Simulation summary

| Crystal | Case | Theory | Remark | Stable charge across the gap of Si [e] |
|---|---|---|---|---|
| SiO₂/Si(001) interface with a nearby oxygen vacancy | interface 2, depth 1.5 Å into a-SiO₂, 2 silicon neighbors | TASK | one site in one model; shallow levels aren't counted | 0.00 |